formula; space group; case; method; remark; formation energy [eV]
Ag4Cu; C2/m; neutral Ag vacancy, 30-atom cell, Cu-rich; r²SCAN-L; doubtful: it includes the strain energy of another functional's geometry; 0.77